Calculated properties

Q: What does HSE06 on r²SCAN geometries give for BAs in F-43m (uniaxial tension along [111] superimposed on a constant hydrostatic pressure of 4 GPa, other stress components relaxed, stress and strain relative to the hydrostatic state) (remark: not checked against measurements)?
A: The ideal tensile strength estimated at the r2SCAN peak strain is 35.2 GPa.

Q: What does DFT-PBEsol give for Pd2Si in P-62m (structure type Fe2P, tensile axis ∥ [10-10], other σij = 0) (remark: the same calculation in r2SCAN missed its lab check; in r2SCAN an instability sets in before the peak)?
A: The ideal strength in tension (first peak of the true stress vs. strain curve) is 18.7 GPa.

Q: What does RPBE give for PtCoO2 in R-3m (delafossite structure, uniaxial tension along [10-10], all other stress components relaxed) (remark: the same calculation in r2SCAN missed its lab check)?
A: The ideal strength in tension (first peak of the true stress vs. strain curve) is 25.3 GPa.

Q: What does DFT-PBEsol give for an ordered substitutional alloy with Mg occupying 1/8 of the Ga sites in GaN in P6_3mc (B4 parent lattice, cell formula Ga7MgN8, cell symmetry P3m1, total charge 0, tensile axis [0001], uniaxial stress conditions) (remark: not checked against measurements; earlier instabilities weren't tested)?
A: The ideal strength in tension (first peak of the true stress vs. strain curve) is 31.4 GPa, the ε_eng at peak tensile stress is 14 % and the relative change in theoretical tensile strength σth vs. the pure host is -6.4 %.